First-principles data

r2SCAN+rVV10 gives tetragonal InSb$_{2}$Zn [#122] a wavelength of the dip in reflectivity of 650 nm and a dip reflectivity R$_{dip}$ of 14 %. r²SCAN gives tetragonal Ir$_{2}$NbSrTi [#119] a wavelength of the dip in reflectivity of 570 nm and a dip reflectivity R$_{dip}$ of 42 %.